Calculated properties

2H-MoS2 [P63/mmc], Ta on Mo's site next to a vacancy of S, 2H polytype, at the measured lattice, charge -1, atom: S with 2 Mo at 2.38 Å and 1 Ta at 2.41 Å, 2.4 Å from the defect by r2SCAN ΔSCF (remark: such values missed their lab check, which had only other elements) => E_B(S 2p) − E_B(S 2p, perfect crystal) -0.68 eV, initial-state S 2p binding-energy shift with respect to the pristine crystal -0.79 eV, final-state contribution to the S 2p core-level shift relative to the perfect crystal 0.11 eV
GaP, (N_P + S_P) complex, charge +1, atom: S with 4 Ga at 2.43 to 2.52 Å, part of the defect by HSE06 ΔSCF on r2SCAN geometries (remark: such values missed their lab check, which had only other elements; one k-point can split like atoms by about 0.3 eV) => S 2p core-level shift with respect to S_P in the +1 charge state -0.09 eV